Calculations on orthorhombic LiHgAs (space group Fddd) with r2SCAN shifted to the HSE06 gap yield an index of refraction for a-polarized light (589 nm) of 3.64, a refractive index n_b at 589 nm of 3.80 and a n (E ∥ c, λ = 589 nm) of 3.82.
Calculations on tetragonal Na4UO5 (space group I4/m) with r²SCAN yield an electric field gradient V_zz at Na of 1.31 ×10²¹ V/m², a Na-site field-gradient asymmetry parameter of 0.13, an absolute value of the nuclear quadrupole coupling constant of sodium of 3.30 MHz, a highest-frequency Na NQR line of 1.66 MHz, an electric field gradient V_zz at U of 4.79 ×10²¹ V/m² and a U-site field-gradient asymmetry parameter of 0.00.